We ran r²SCAN+rVV10 on NbBi2 in I4/mcm and found that its shear modulus is 47 GPa and its elastic modulus (E) is 122 GPa.
When orthorhombic Cu1 Hf1 Te3 Tl1 in Pnma, no. 62 is calculated with r²SCAN+rVV10, the shear modulus is 21 GPa and the elastic modulus (E) is 53 GPa.